Computed values

tetragonal Ni2MgPr2 in P4/mbm by r2SCAN => spin polarisation of the current, negative for the minority spin 0.00 %, lowest plasma frequency of any direction 2.98 eV, highest plasma frequency of any direction 3.59 eV, resistivity times mean free path 18.7 10⁻¹⁶ Ω m², resistivity times mean free path, along the best axis 14.3 10⁻¹⁶ Ω m², resistivity times mean free path, along the worst axis 22.2 10⁻¹⁶ Ω m²